DFT results

Task: estimate the r2SCAN+rVV10//rev-vdW-DF2 result for breakdown of CHCC already adsorbed on Al/Ni-terminated NiAl(110) into CH* and C2* (remark: the same calculation in rev-vdW-DF2 missed its lab check).
Answer: activation barrier from the adsorbed reactant 1.33 eV

Q: What does RPBE//rev-vdW-DF2 give for SiIN(CH3)2* dissociation to SiN(CH3)2* and I* on C54-phase TiSi2(131) with mixed Si/Ti termination (indexed with a < b < c) (remark: not checked against measurements; a bond is so stretched that an adsorbate may be little more than its pieces)?
A: The reaction energy (each species adsorbed separately) is -0.41 eV.

Q: What does r2SCAN-D4//ωB97X-D3(BJ) give for the gas-phase dissociative electron attachment e⁻ + Fe(CO)4(CNMe) → Fe(CO)4 + CNMe⁻ (as loosely held pieces) (CNMe: methyl isocyanide) (remark: not checked against measurements; the double hybrid and the other functionals disagree; a ground state's spin is unsure)?
A: The thermochemical threshold energy at 0 K is 2.16 eV.

Q: What does HSE06 + transition-state theory with a kT/h prefactor give for a Si dangling bond (backed by two Si and one O) near the interface of Hf0.5Zr0.5O2/SiO2 on Si(001) (0.6 Å into the Si from interface 1, the upper (001) face of Si against SiO2, total charge 0, reaction: Si• + H2 → Si-H + H) (remark: one path at one site in one model; the released atom ends up bonded, not free; this method missed its lab check)?
A: The log10 of the zero-point-corrected forward rate per second (at 125 °C) is 3.3, the log10 of the zero-point-corrected forward rate per second (at 400 °C) is 7.4, the log10 of the zero-point-corrected reverse rate per second (at 125 °C) is 5.5 and the log10 of the zero-point-corrected reverse rate per second (at 400 °C) is 8.8.

Q: What does PBE0-D3(BJ)//ωB97X-D3(BJ) give for the gas-phase ion-pair dissociation e⁻ + Si(SiH3)Cl3 → Si(SiH3)Cl2⁺ + Cl⁻ + e⁻ (remark: not checked against measurements)?
A: The thermochemical threshold energy at 0 K is 8.32 eV.

Task: estimate the r2SCAN-D4//PBE0-D3(BJ) result for gaseous [CoCl2]2 (remark: a ground state's spin is unsure).
Answer: energy of the septet relative to the singlet 4.8 kJ/mol

Task: estimate the r2SCAN-D4//ωB97X-D3(BJ) result for electron ionization of gaseous Co(CO)2(NO)(OH2) with neutral loss of Co(CO)(NO)(OH2) to leave CO⁺ and 2 free electrons (remark: not checked against measurements).
Answer: thermochemical threshold energy at 0 K 15.43 eV

Task: estimate the r²SCAN result for a Ga atom (bonded to 4 O; 3.14 Å from the defect) at interstitial H (charge +1; as a hydroxyl; nearest metals Zn at 2.6 Å, Zn at 2.6 Å, Zn at 2.7 Å, In at 2.9 Å and Ga at 3.1 Å) in amorphous InGaZnO4 generated with a cooling rate of 270 K/ps (remark: such values missed their lab check; a learned potential made the glass).
Answer: quadrupole coupling C_Q of ⁷¹Ga -23.8 MHz and field-gradient asymmetry η 0.25

Q: What does r2SCAN+rVV10 give for an AbA-CaC-AbA-stacked MoSe2/WSe2/WSe2 heterotrilayer (bottom layer first) (sites labeled bottom to top, uppercase for anions and lowercase for cations, strained to the same lattice parameter) (remark: not checked against measurements)?
A: The share of the conduction band minimum on layer 2 from the bottom is 0.00 % and the share of the conduction band minimum on layer 3 from the bottom is 0.00 %.

Task: estimate the ωB97M-V//ωB97X-D3(BJ) result for the gas-phase dissociative ionization e⁻ + SiCl2(OEt) → SiCl(OEt) + Cl⁺ + 2 e⁻ (remark: not checked against measurements).
Answer: thermochemical threshold energy at 0 K 15.54 eV

Q: What does r2SCAN+SOC give for Cu (space group Fm-3m) (remark: not checked against measurements)?
A: The product ρλ of resistivity and mean free path (constant mean free path) is 6.58 ×10⁻¹⁶ Ω m².

Task: estimate the HSE result for a lithium atom occupying an indium lattice site in bixbyite In2O3 (space group Ia-3) (24d site, 6-fold O coordination, mean distance 2.19 Å) (remark: this charge state isn't settled).
Answer: distance from the Li atom to its nearest neighbour, O (charge -2) 2.11 Å and displacement of the Li atom from the lattice site (charge -2) 0.09 Å

Task: estimate the PBE0-D3(BJ)//ωB97X-D3(BJ) result for the reaction BOF(g) + e⁻ → BO(g) + F⁻(g) (remark: not checked against measurements).
Answer: thermochemical threshold energy at 0 K 3.58 eV

Q: What does PBEsol on HSE06 geometries give for interstitial Co in monoclinic HfO2 (space group P21/c) (charge +3, spin 1, about Ci symmetry, nucleus: Hf with 7 O at 2.01 to 2.30 Å, 4.72 Å from the atom with the most spin, mean of 2 alike) (remark: hardly checked against measurements for such a metal; another electronic state than HSE06's; the isotropic part lacks core polarization)?
A: The isotropic ¹⁷⁷Hf hyperfine coupling a is 0.46 MHz and the axial ¹⁷⁷Hf hyperfine coupling b (A∥ = a + 2b) is 0.59 MHz.

Q: What does transition-state theory on rev-vdW-DF2//r2SCAN+rVV10 give for the reaction HBpin → B(pin)* + H* (HBpin = pinacolborane) on a-Al2O3 (7.2 OH/nm²) (in-plane cell area 1.11 nm², pressure of the gas 10 Pa) (remark: this method missed its lab check on sticking probabilities; includes a surface proton's move; one patch of a glass that a learned potential made; the product can fall back, so it assumes a further step that takes 1 s; the product is barely a minimum; the slab has a lower form; with estimated vibrations)?
A: The log10 of the net rate per site in s⁻¹, ignoring competing reactions (150 °C) is -10.3, the log10 of the net rate per site in s⁻¹, ignoring competing reactions (250 °C) is -11.2, the log10 of the net rate per site in s⁻¹, ignoring competing reactions (350 °C) is -11.8 and the log10 of the net rate per site in s⁻¹, ignoring competing reactions (450 °C) is -12.2.

Q: What does ωB97M-V/C-PCM//B3LYP-D4 give for the aqueous oxidation of the Si-Si bond of Si(SiH3)(SnH3)(OH)-SiH3 (a cluster model of SiGeSn) by HO2⁻ (3 additional explicit water molecules, 1 M etchant, stepwise oxidation) (remark: this method missed its lab check; the change with temperature is unreliable; a lower path may exist)?
A: The log10 of the Eyring rate per bond in s⁻¹ (80 °C, 1 mol/L of etchant) is 5.2.